Crystal, Symmetry, Functional, Bulk elastic modulus [GPa], measured
rock-salt InN, Fm3̄m, DFT-r2SCAN, 186, bulk modulus = 170 GPa (rocksalt)